With r2SCAN+rVV10 and r2SCAN, we obtain for orthorhombic Mg1 Se2 Zn1 [Pnma, orthorhombic] a strongest infrared line of 283 cm-1, a strongest infrared line's intensity of 172 km/mol, a total infrared intensity of 905 km/mol and a highest polar longitudinal frequency of 359 cm-1.